Compound & Space group & Case & Theory & Calculated E$_{gap}$ [eV] \\
\hline
BePb3S4 & P-43m & on the lattice of BeCd3S4 & vdW-DF2 & 0.00 \\